DFT results

| formula | space group | method | mean Li–neighbor distance (4 nearest neighbors) [Å] | mean Na–neighbor distance (4 nearest neighbors) [Å] |
|---|---|---|---|---|
| sodium lithium ruthenium oxide Na3Li2RuO4 | C2, no. 5 | HSE06 | 2.178 | 2.246 |